DFT results

GdCuO3 (space group Pnma), (100) surface, 12.5 Å film by DFT-r2SCAN -> surface energy 1.13 J/m²